A surface Ga atom (bonded to 4 O; 0.1 Å below the adsorbate-free surface's top heavy atom; one of 2 alike) beside reacted B2H6 (split into B2H5 (on O) and H (on Ga)) on bare β-Ga2O3(010) (coverage 0.73 per nm²) was studied in PBEsol ΔSCF on r2SCAN+rVV10 geometries (remark: its lab check passed, but had no case like this; the surface is metastable, as it has a lower form; its calibration, in a metal, may not carry over; other products may be lower), where its BE(Ga 2p3/2) relative to E_vac of the surface prior to adsorption (single-line experimental calibration) equals 1123.04 eV.

Within HSE06 ΔSCF on r2SCAN+rVV10 geometries, a surface Ga atom (bonded to 3 N, and to C of the adsorbate; 0.1 Å above the adsorbate-free surface's top heavy atom; one of 2 alike) beside intact adsorbed hexafluorobutadiene on clean GaN(10-10) slab (surface coverage 1.01 nm⁻²) (remark: its lab check passed, but had no case like this; its calibration, in a metal, may not carry over) is found to have a BE(Ga 2p3/2) relative to E_vac of the surface prior to adsorption (single-line experimental calibration) of 1121.85 eV.

Within r2SCAN ΔSCF on r2SCAN+rVV10 geometries, a surface Ga atom (bonded to 3 As, and to Cl of the adsorbate; 0.4 Å below the adsorbate-free surface's top heavy atom) beside intact adsorbed AlMe2Cl on clean GaAs(110) slab (surface coverage 0.74 nm⁻²) (remark: its lab check passed, but had no case like this; its calibration, in a metal, may not carry over) is found to have a BE(Ga 2p3/2) relative to E_vac of the surface prior to adsorption (single-line experimental calibration) of 1121.96 eV.